compound  space group  functional  result
NpCdTl₂S₄  P2/m  r2SCAN+rVV10  electron mass (along b) 3.2 m_e; electron mass (along a) 8.2 m_e
Ti₂O(PO₄)₂·H₂O  P2₁  r2SCAN  electron mass (at 5° from c) 11 m_e; electron mass (at 5° from the normal to the bc plane) 23 m_e; electron mass (along b) 26 m_e
Hf3TeCl7  Cm  r2SCAN+rVV10  electron mass (at 4° from a) 1.6 m_e; electron mass (along b) 2.4 m_e; electron mass (at 4° from the normal to the ab plane) 5.3 m_e
InFeCe₃S₇  P6₃  r2SCAN  electron mass (in the ab plane) 50 m_e; electron mass (along c) 2.7 m_e
NiHgNa₂F₇  Imma  r2SCAN+U  electron mass (along b) 2.6 m_e; electron mass (along c) 6.5 m_e
CuBa₂TeO₆  C2/m  r2SCAN  electron mass (along b) 4.1 m_e; electron mass (at 2° from c) 6.3 m_e
AgRb₂PSe₄  P1̄  r2SCAN+rVV10  electron mass (at 4° from b) 0.34 m_e; electron mass (at 26° from a) 0.71 m_e; electron mass (at 15° from the normal to the ab plane) 1.1 m_e
strontium manganate(VI)  P2₁/c  r2SCAN+U  electron mass (at 11° from the normal to the ab plane) 4.0 m_e; electron mass (along b) 6.0 m_e; electron mass (at 11° from a) 14 m_e